reaction MoCp2Cl2* + Al(CH3)3* → MoCp2Cl* + Al(CH3)3Cl* on Mo(110) by harmonic transition-state theory on optB88-vdW//rev-vdW-DF2 (remark: the same calculation in rev-vdW-DF2 missed its lab check on barriers; a pose with a barely broken bond is lower; an adsorbate's ring lies on the surface, and has nearly left its metal; the barrier may be far too high, as the path may not begin at the reactant's lowest pose; only an estimate, as no saddle converged) => base-10 logarithm of the per-site reverse rate constant in s⁻¹ at 300 °C and unit coverages -11.0
reaction Al(CH3)* → Al* + CH3* on Al-terminated Al3Ta(110) precovered with 17.2 Al per nm², surface cell area 1.4 nm² by harmonic transition-state theory on optB88-vdW//rev-vdW-DF2 (remark: the same calculation in rev-vdW-DF2 missed its lab check on clean surfaces' barriers; the surface itself rearranges; the saddle has no imaginary mode on a rigid slab) => base-10 logarithm of the per-site reverse rate constant in s⁻¹ at 300 °C and unit coverages 9.3